First-principles data

crystal & case & method & remark & result \\
\hline
amorphous Ga-Zn-O with Ga:Zn = 1:1 & Ga atom (bonded to 4 O; 3.15 Å from the defect) at an O vacancy (charge +2; the missing O was bonded to 1 Ga and 2 Zn; nearest metals Ga at 2.3 Å, Zn at 2.4 Å, Zn at 2.9 Å, Ga at 2.9 Å and Ga at 3.1 Å) & r2SCAN & such values missed their lab check; a learned potential made the glass & ⁷¹Ga quadrupole coupling constant (C_Q) 7.7 MHz; electric field gradient asymmetry parameter 0.18 \\
bare Si0.5Ge0.5(100), with buckled dimers (p(2×2)) & O atom (bonded to 2 O) of intact adsorbed O3, coverage 0.82 per nm² & r2SCAN ΔSCF on r2SCAN+rVV10 geometries & not checked against measurements; one random arrangement of the alloy; at best metastable, as a reacted form is lower & initial-state part of the O 1s shift (relative to O bonded to 2 O in gaseous O3) -4.96 eV \\
amorphous In-Zn-O with In:Zn = 2:1 & O atom (bonded to 4 In; 3.22 Å from the defect) at interstitial H (charge -1; as a hydroxyl; nearest metals Zn at 2.5 Å, In at 2.5 Å, Zn at 2.5 Å, In at 2.9 Å and Zn at 3.1 Å) & LAK on r2SCAN geometries & such values missed their lab check; a learned potential made the glass; it may ionize in a larger cell; metals trap two of the electrons, and in HSE06 such forms are almost never as stable as charge +1 & ¹⁷O C_Q -2.24 MHz \\
GaN(0001):OH/H$_2$O (3:1 over the surface Ga atoms) & reaction O-H* + ZnEt2 → O-ZnEt* + C2H6 (first ligand exchange), in-plane supercell area 1.05 nm² & r2SCAN+rVV10 & not checked against measurements; other bonds change too; the polar slab has an unscreened field & net reaction energy including product desorption, from separated reactants to separated products -2.45 eV; ΔE$_{rxn}$ from the separated reactants to the adsorbed products, prior to desorption -2.69 eV; desorption energy E$_{des}$ (gaseous product) 0.24 eV \\